reaction Rh(cod)(Cp)* → Rh(Cp)* + cod* on Rh(211) precovered with 11.2 H per nm², 1.78 nm² cell, cod: 1,5-cyclooctadiene | harmonic transition-state theory on RPBE//rev-vdW-DF2 (remark: DFT didn't follow the whole path; may be too fast, as any rise to the separated fragments isn't counted) | common logarithm of the reaction probability per surface collision from the gas phase at 300 °C, layer blocking not included -27.8
CH3CH(CH3)OH* → CH3C(CH3)OH* + H* on Ru(0001) already carrying 2.0 × 10¹⁴ CH2CHCHCH2/cm², simulation cell of 1.02 nm² in the surface plane | harmonic transition-state theory on optB88-vdW//rev-vdW-DF2 (remark: the same calculation in rev-vdW-DF2 missed its lab check on clean surfaces' barriers; any barrier to entering the layer is left out; may be too fast, as any rise to the separated fragments isn't counted) | common logarithm of the reaction probability per surface collision from the gas phase at 300 °C, layer blocking not included -5.1
CH3CH(CH3)OH* dissociation to CH3CH(CH3)O* and H* on the Mo(110) surface at a Cp precoverage of 2.3 nm⁻², simulation cell of 1.75 nm² in the surface plane | harmonic transition-state theory on optB88-vdW//rev-vdW-DF2 (remark: the same calculation in rev-vdW-DF2 missed its lab check on clean surfaces' barriers; any barrier to entering the layer is left out; may be too fast, as any rise to the separated fragments isn't counted) | common logarithm of the reaction probability per surface collision from the gas phase at 300 °C, layer blocking not included 0.0